{"formula": "Mn₂VSbTe₅", "sg": "P3m1", "case": "free-standing 2D crystal, 1 monolayer", "xc": "LDA", "DOS within ~0.2 eV of EF [states/eV per atom]": 0.700, "spin polarization ratio near the Fermi energy [%]": 44.86, "maximum local spin moment [Bohr magnetons]": 4.126}